DFT results

crystal; space group; case; theory; remark; result
HfCoGa; P-62m; -; DFT (r2SCAN); -; "pressure coefficient of the highest-frequency mode 3.0 cm-1/GPa; Grüneisen parameter of the highest-frequency mode 1.89; lowest mode Grüneisen constant from 50 cm-1 upwards 1.3; bulk modulus 154 GPa"
CaGaGe; P63/mmc; -; r2SCAN + spin-orbit coupling; The undoped crystal's own electrons and holes change the coefficient by 10 μV/K or more up to 10²¹ per cm³ at 300 K, up to 10²¹ at 600 K and up to 10²¹ at 900 K, and the second set's often at heavier doping and lower temperature too. Those values, of which some even have their sign reversed, hang on the overlap, and on giving electrons and holes the same relaxation time. r2SCAN can close a real gap. HSE06 gives these bands no gap; "σ/τ (undoped, 300 K) 110 ×10¹⁸ per Ω m s; σ/τ (undoped, 600 K) 110 ×10¹⁸ per Ω m s; σ/τ (undoped, 900 K) 110 ×10¹⁸ per Ω m s"
LiPdAlF6; P-31c; at 600 K; DFT (r2SCAN); -; "κ_lat (a axis) 3.2 W/mK; κ_lat (b axis) 3.2 W/mK; c-axis lattice thermal conductivity 3.1 W/mK"
tetragonal O4 Ru1 Sr1; I4_1/a, no. 88; calculated at 300 K; DFT (r2SCAN); -; "cubic anharmonicity of the forces at classical thermal amplitudes as a percentage of the harmonic term 18; percentage contribution of four-phonon processes to the scattering of heat-carrying phonons 11; percent of lattice heat conduction due to interband phonon tunneling 22"
high-pressure clinoenstatite (MgSiO3); C2/c; -; DFT (r2SCAN); -; "centroid of the Mg-projected phonon DOS 324 cm⁻¹; centroid of the Si-projected phonon DOS 589 cm⁻¹; centroid of the O-projected phonon DOS 530 cm⁻¹"
tetragonal Ni1 O6 Rh1 Te1; P4_2nm, no. 102; calculated at 600 K; r2SCAN+U; -; "wavenumber below which modes carry 50% of the heat in a polycrystal with 100 nm grains 115 cm⁻¹; wavenumber below which modes carry 90% of the heat in a polycrystal with 100 nm grains 228 cm⁻¹"
4H-BaRuO3; P63/mmc; at 600 K; DFT (r2SCAN); -; "κ_lat (a axis) 1.8 W/mK; κ_lat (b axis) 1.8 W/mK; c-axis lattice thermal conductivity 1.5 W/mK"
monoclinic Ni3 Pt1 Si4; P2_1/m, no. 11; calculated at 300 K; DFT (r2SCAN); "metallic, and in good metals electrons carry most of the heat; the lattice part leaves out scattering by electrons, so may be too high"; "Wiedemann–Franz electronic thermal conductivity at room temperature 44 W/mK; lattice thermal conductivity 5.1 W/mK; isotopically pure lattice thermal conductivity 5.2 W/mK; κ_lat (grain size 100 nm) 3.1 W/mK; thermal diffusivity due to phonons 1.8 mm²/s; heat capacity at constant volume (C_v) 2.87 MJ/(m³ K); anharmonic linewidth/frequency (heat-capacity-weighted, %) 1.3"
orthorhombic Al2 Ba1 Se2 Te2; Cccm, no. 66; -; hybrid DFT (HSE06); -; "electronic dielectric constant 5.41; refractive index 2.33; birefringence 0.269; reflectance in the transparent region below the gap 0.159; optical polarizability 32.0 Å³ per formula unit"
orthorhombic Ge1 O1; Pca2_1, no. 29; calculated at 600 K; r2SCAN+rVV10; -; "wavenumber below which modes carry 50% of the heat in a polycrystal with 100 nm grains 58 cm⁻¹; wavenumber below which modes carry 90% of the heat in a polycrystal with 100 nm grains 139 cm⁻¹"
α-Hg2MoO4; C2/c, no. 15; conduction electrons; HSE06 + spin-orbit coupling; -; "S at carrier concentration 1e+18 cm⁻³ and T = 600 K -668 μV K⁻¹; S at carrier concentration 1e+19 cm⁻³ and T = 600 K -470 μV K⁻¹; S at carrier concentration 1e+20 cm⁻³ and T = 600 K -276 μV K⁻¹; S at carrier concentration 1e+21 cm⁻³ and T = 600 K -108 μV K⁻¹"
monoclinic La1 O12 P2 S1 Ta1; Cc, no. 9; -; DFT (r2SCAN); -; "maximum phonon wavenumber 1311 cm⁻¹; phonon band center 488 cm⁻¹; Debye temperature from the mean phonon frequency 936 K; widest phononic band gap 175 cm⁻¹; zero-point vibrational energy (ZPVE) 90.8 meV/atom; c_V(298 K) 0.458 J g⁻¹ K⁻¹"